First-principles data

Formula, Symmetry, Functional, E_form [eV/atom]
MgRh₂Si, Fm3̄m, r2SCAN+D3(BJ), -0.8